With DFT (r2SCAN), we obtain for a neutral missing Pt atom in GaNiPt2 [P4/mmm, no. 123] (32-atom cell) a mean outward displacement of first-shell atoms from the defect site of -0.065 Å and a largest displacement of a host atom of 0.133 Å.

Calculations on B replacing S in rock-salt scandium monosulfide [Fm-3m, no. 225] (3.7% B) with DFT (r2SCAN) yield an electronic density of states near the Fermi level (within about 0.4 eV) of 0.478 states/eV per atom.